{"compound": "NbO10TaV2", "space_group": "Pm", "system": "ε_biax = +2.4% in the (100) plane, all other strains zero", "method": "AM05", "computed bandgap [eV]": 1.63}
{"compound": "NiRu2", "space_group": "P4/nmm", "system": "(100) biaxial strain, ε = -1%", "method": "vdW-DF", "computed bandgap [eV]": 0.00}
{"compound": "O2Sn", "space_group": "P3121", "method": "HSE", "computed bandgap [eV]": 3.43, "experimental value": "O2Sn (phase not stated): band gap 3.5 eV (approximate value, undoped n-type)"}
{"compound": "HfSe8Zr3", "space_group": "R-3m", "system": "+3.6% [0001]/[1-100] shear strain", "method": "r²SCAN", "computed bandgap [eV]": 0.00}